V₂Se₅ (space group I4/mmm, #139)
functional: DFT-PBEsol
density: 3.540 g/cc
mean nearest-neighbour (NN) spacing: 2.299 Å
unit cell dimension a: 6.380 Å
c-axis lattice parameter: 11.45 Å
average distance from the Se site to its 2 nearest neighbors: 2.320 Å

Ga₃InSe₃S (space group P3m1, #156), biaxial ε∥ = +2.25%, (0001) plane
functional: PBE0@PBE
calculated band gap Eg: 1.4 eV